First-principles data

Within r²SCAN+rVV10//rev-vdW-DF2, a cubic ruthenium aluminide(210) slab (space group No. 221) (outer planes as cut: Ru/Al/Ru/Al at depths of 0.0/0.7/1.3/2.0 Å) (remark: not checked against measurements) is found to have a surface energy σ (at mid-range chemical potentials) of 3.41 J/m². Within r²SCAN on r²SCAN+rVV10 geometries, a free-standing HfO2 slab (parent phase: monoclinic P21/c, orientation: (111), cation layers: 5) (adsorbate: O as peroxide, atoms added per face per cell: 1, cell area: 49 Å²) (remark: not checked against measurements) is found to have a surface energy σ (mean of both faces, relative to the crystal and free O2 at 0 K) of 1.60 J/m², an energy with respect to the bulk monoclinic (P21/c) phase and isolated O2 at 0 K of 485.5 meV per cation, a chemisorption energy per O from O2 as a peroxo species on the bare film (negative when favoured) of 0.345 eV and a vacuum-level difference ΔE_vac between the two sides (absolute value) of 0.00 eV. a free-standing (001) film of 6 cation layers cut from monoclinic (P21/c) ZrO2 (2×1 cell, bare) was studied in r²SCAN+rVV10 (remark: not checked against measurements), where its surface energy σ (mean of both faces) equals 1.81 J/m², its relative energy ΔE referenced to monoclinic P21/c bulk equals 505.1 meV per cation and its vacuum-level difference ΔE_vac between the two sides (absolute value) equals 0.00 eV. The (7 7 -1) surface of Cu (space group Fm-3m) (unreconstructed, vicinal to (110)) was studied in r²SCAN+rVV10 on rescaled PBEsol geometries (remark: not checked against measurements), where its surface energy σ equals 2.09 J/m². Within PBEsol on r²SCAN+rVV10 geometries, a free-standing (101) film of 5 cation layers cut from tetragonal (P42/nmc) Hf0.5Zr0.5O2 (indexed on a 3.6 × 3.6 × 5.2 Å cell, Hf and Zr in alternate planes, with 3 H2O taken up on each face per 45 Å² cell) (remark: the same calculation in r2SCAN+rVV10 missed its lab check; it may have no barrier to the lower form; only metastable) is found to have a surface energy σ (mean of both faces, relative to the crystal and free H2O at 0 K) of -0.06 J/m² and a binding energy per adsorbed H2O relative to the pristine film (negative for favorable binding) of -1.199 eV. Within PBEsol on r²SCAN+rVV10 geometries, a self-supporting (112)-cut sheet of tetragonal anatase (I41/amd) TiO2 made up of 8 layers of cations (adsorbate-free) (remark: not checked against measurements) is found to have a surface energy σ (mean of both faces) of 0.88 J/m² and a vacuum-level difference ΔE_vac between the two sides (absolute value) of 0.02 eV. a freestanding GaN thin film with (11-20) orientation and 10 cation layers derived from the wurtzite structure (P63mc) (4 H2O(ads) per side per cell, cell area 29 Å²) was studied in one-shot HSE06 on r²SCAN+rVV10 orbitals and geometries (remark: the same calculation in r2SCAN+rVV10 missed its lab check), where its surface energy σ (mean of both faces, relative to the crystal and free H2O at 0 K) equals -1.30 J/m² and its binding energy per adsorbed H2O relative to the pristine film (negative for favorable binding) equals -1.417 eV. Within RPBE on rescaled PBEsol geometries, a cubic rhodium(354) slab (space group No. 225) (vicinal to (111), no surface reconstruction) (remark: not checked against measurements) is found to have a surface energy σ of 2.04 J/m².